Calculations on the Σ83 (735)[11-2] symmetric tilt grain boundary in rock-salt TaC with r2SCAN yield a shortest C-C distance of 1.56 Å, a shortest C-Ta distance of 2.07 Å and a shortest Ta-Ta distance of 2.71 Å.
Calculations on carbon (C) [Fd-3m] (tensile axis ∥ [210], all other σ_ij = 0) with r2SCAN (remark: past the first instability in r2SCAN) yield a shortest C-C distance (among the unstrained crystal's neighbours, at the highest stress) of 1.51 Å and a longest C-C distance (among the unstrained crystal's neighbours, at the highest stress) of 1.82 Å.
With r2SCAN, we obtain for the Σ59 (7-13)[11-2] symmetric tilt grain boundary in rock-salt TiC a shortest C-C distance of 1.38 Å, a shortest C-Ti distance of 1.98 Å and a shortest Ti-Ti distance of 2.51 Å.
Calculations on the (21-33) twin boundary in WC-type WC with r2SCAN yield a shortest C-C distance of 1.54 Å, a shortest C-W distance of 2.11 Å and a shortest W-W distance of 2.61 Å.